We ran PET-OMat-S (machine-learned potential) on monoclinic Pt₅B₂ (space group No. 15) and found that its cell volume per atom is 13.7 Å^3/atom.
We ran DFT (PBEsol) on Cs2Rh2SeS3 (space group Cm) and found that its cell volume per atom is 22.3 Å^3/atom.
We ran DFT (PBEsol) on orthorhombic Ca₂PdPt₅Al₄ (space group No. 65) and found that its cell volume per atom is 17.4 Å^3/atom.
We ran SG4 on orthorhombic PbSnSeTe (space group No. 25) and found that its cell volume per atom is 29.5 Å^3/atom.
When hexagonal CoAl₃ (space group No. 194) is calculated with r2SCAN meta-GGA, the cell volume per atom is 13.8 Å^3/atom.
We ran DFT (PBEsol) on WP4 (space group C2/c) and found that its cell volume per atom is 16.0 Å^3/atom.
When monoclinic Hf₂NbVN₄ (space group No. 8) is calculated with HSE06 hybrid DFT, the cell volume per atom is 10.8 Å^3/atom.
When tetragonal Cs₂YbCl₄ (space group No. 139) is calculated with LAK, the cell volume per atom is 34.8 Å^3/atom.
When hexagonal Ti₃Pd₃Si₂Ge (space group No. 174) is calculated with r2SCAN meta-GGA, the cell volume per atom is 15.0 Å^3/atom.
We ran PET-OMat-S (machine-learned potential) on orthorhombic Ni₅Ge (space group No. 65) and found that its cell volume per atom is 11.1 Å^3/atom.
We ran DFT (PBEsol) on tetragonal Sr₄Pt₂Cd₆AlGa₇ (space group No. 121) and found that its cell volume per atom is 22.1 Å^3/atom.
When orthorhombic Eu₂CoRu₃Si₄ (space group No. 21) is calculated with DFT (PBEsol), the cell volume per atom is 16.4 Å^3/atom.
We ran rigid-ion Morse (force field) on Si3Ge5O16 (space group P1) and found that its cell volume per atom is 13.2 Å^3/atom.
When monoclinic PbCdSnSe₃ (space group No. 5) is calculated with r2SCAN meta-GGA, the cell volume per atom is 26.7 Å^3/atom.
When LaAlGe2 (space group P-3m1) is calculated with DFT (PBEsol), the cell volume per atom is 22.4 Å^3/atom.
When trigonal La₆Co₂Pd (space group No. 162) is calculated with r2SCAN+rVV10, the cell volume per atom is 31.9 Å^3/atom.
We ran DFT (PBEsol) on monoclinic Sc₂Rh₄ZnGe (space group No. 12) and found that its cell volume per atom is 14.5 Å^3/atom.
We ran DFT (PBEsol) on orthorhombic In₂AlAs₃ (space group No. 20) and found that its cell volume per atom is 26.2 Å^3/atom.
When tetragonal VCrPt₆ (space group No. 123) is calculated with DFT (PBEsol), the cell volume per atom is 14.4 Å^3/atom.
We ran AM05 on tetragonal Zn₄P₂BrCl (space group No. 82) and found that its cell volume per atom is 22.8 Å^3/atom.
When orthorhombic MgZn₄O₅ (space group No. 71) is calculated with r2SCAN+D3(BJ), the cell volume per atom is 9.5 Å^3/atom.
When orthorhombic SnGe₃Se₃S (space group No. 38) is calculated with PET-OMat-S (machine-learned potential), the cell volume per atom is 23.9 Å^3/atom.
We ran PET-OMat-S (machine-learned potential) on tetragonal SrZn₂InGa (space group No. 107) and found that its cell volume per atom is 23.0 Å^3/atom.
When Na4InBr5 (space group I4/m) is calculated with HSE06 hybrid DFT, the cell volume per atom is 29.4 Å^3/atom.